Simulation summary

Task: estimate the optB88-vdW//rev-vdW-DF2 result for Al(C₂H₅)₃ adsorbed on Al-terminated Al₃Ta(110) precovered with 5.0 I per nm² (A = 1.4 nm²) (remark: a rough estimate, and no saddle).
Answer: molecular penetration barrier of the covering layer, gas-phase reference 0.07 eV